Task: estimate the r2SCAN meta-GGA result for Sr₃Mg₇Ga₄ (C2/m, monoclinic).
Answer: total magnetic moment per atom 0.00 μB per atom

Q: What does r2SCAN+rVV10 give for NdSbTe (P4/nmm, tetragonal) (remark: 4f moments left out)?
A: The total magnetic moment per atom is 0.00 μB per atom.

Q: What does r2SCAN meta-GGA give for Ag2HgSiS4 (Pna21)?
A: The total magnetic moment per atom is 0.00 μB per atom.

Task: estimate the HSE06 hybrid DFT result for AgCd₂AlSe₄ (Pmn2₁, orthorhombic).
Answer: total magnetic moment per atom 0.00 μB per atom

Task: estimate the HSE06 hybrid DFT result for Na₂CdSn₃O₈ (R3̄m, rhombohedral).
Answer: total magnetic moment per atom 0.00 μB per atom

Task: estimate the r2SCAN meta-GGA result for Fe₆IrSi (P4/mmm, tetragonal).
Answer: total magnetic moment per atom 2.09 μB per atom

Task: estimate the HSE06 hybrid DFT result for BiTa₃O₉ (P2₁/m, monoclinic).
Answer: total magnetic moment per atom 0.00 μB per atom

Q: What does r2SCAN meta-GGA give for RbNbS₃ (Cmc2₁, orthorhombic)?
A: The total magnetic moment per atom is 0.00 μB per atom.

Task: estimate the HSE06+D3 result for CuMg2InS4 (I-42m).
Answer: total magnetic moment per atom 0.00 μB per atom

Q: What does r2SCAN+rVV10 give for Cs₂SbBr₅ (I4mm, tetragonal)?
A: The total magnetic moment per atom is 0.00 μB per atom.

Task: estimate the r2SCAN+D4 result for RhSb₂ (P1̄, triclinic).
Answer: total magnetic moment per atom 0.00 μB per atom

Q: What does r2SCAN meta-GGA give for Hf₂CdN (P6₃/mmc, hexagonal)?
A: The total magnetic moment per atom is 0.00 μB per atom.

Task: estimate the r2SCAN+D4 result for CuSbS₃ (R3̄, rhombohedral).
Answer: total magnetic moment per atom 0.00 μB per atom

Q: What does r2SCAN meta-GGA give for GeSiS₄ (I4̄, tetragonal)?
A: The total magnetic moment per atom is 0.00 μB per atom.

Q: What does HSEsol give for Al₅As₃S₃ (Pmm2, orthorhombic)?
A: The total magnetic moment per atom is 0.00 μB per atom.

Q: What does r2SCAN meta-GGA give for BaAl2Sb2O7 (R32)?
A: The total magnetic moment per atom is 0.00 μB per atom.

Task: estimate the r2SCAN+rVV10 result for NdGaSb₂ (I4̄2d, tetragonal) (remark: 4f moments left out).
Answer: total magnetic moment per atom 0.00 μB per atom

Task: estimate the r2SCAN meta-GGA result for Ta8W (I4/mmm).
Answer: total magnetic moment per atom 0.00 μB per atom

Task: estimate the r2SCAN meta-GGA result for KMgBO₃ (P2₁3, cubic).
Answer: total magnetic moment per atom 0.00 μB per atom

Task: estimate the r2SCAN meta-GGA result for GdBi₃Fe₄O₁₂ (Pm, monoclinic) (remark: the magnetic order is undecided).
Answer: total magnetic moment per atom 0.35 μB per atom

Q: What does HSE06 hybrid DFT give for Sr5Bi2O2 (Ima2)?
A: The total magnetic moment per atom is 0.00 μB per atom.

Q: What does HSE06 hybrid DFT give for Li2HgSiO4 (I-42m)?
A: The total magnetic moment per atom is 0.00 μB per atom.

Task: estimate the r2SCAN+rVV10 result for Ag₂CdSiTe₄ (I4̄2m, tetragonal).
Answer: total magnetic moment per atom 0.00 μB per atom

Task: estimate the r2SCAN+rVV10 result for Sc2OsPb (P4/mmm).
Answer: total magnetic moment per atom 0.00 μB per atom